Computed values

Crystal; Case; Method; Remark; Result
the aqueous cleavage of the Si-Br bond of SiH(SiH3)2-Br (a cluster model of silicon after a halogen's etch) by acid hydrolysis with H3O⁺; 3 further explicit waters, etchant at 1 mol/L, associative path; LC-ωPBE-D3(BJ)/SMD//B3LYP-D4; "this method missed its lab check; probably too high, as the hydronium must stay beside the bond"; "activation free energy at 25 °C (largest rise from the reactants or any earlier minimum) 59.2 kJ/mol; per-bond log10 TST rate (rate in s⁻¹) for 1 M etchant at T = 25 °C 2.4"
gas-phase reaction Sr(dmae)2 → Sr(dmae) + dmae; dmae: 2-dimethylaminoethoxo; a collision-limit estimate on ωB97M-V//PBE0-D3(BJ); not checked against measurements; "upper-limit estimate of log10(k_∞ / s⁻¹) at T = 200 °C -27.7; upper-limit estimate of log10(k_∞ / s⁻¹) at T = 300 °C -19.2; upper-limit estimate of log10(k_∞ / s⁻¹) at T = 400 °C -13.3"